the aqueous equilibrium [Ru(H2O)6]³⁺ + C4H13N3 ⇌ [Ru(C4H13N3)(H2O)3]³⁺ + 3 H2O, ligand, in any protonation state: diethylenetriamine
functional: ωB97M-V/SMD//B3LYP-D4 with 12 explicit outer waters
remark: this method missed its lab check; the method's mean absolute error on like measurements is 1.8 log units
decadic logarithm of the complexation constant at 25 °C: 29.5
Δ_rG° at 25 °C: -168.3 kJ mol⁻¹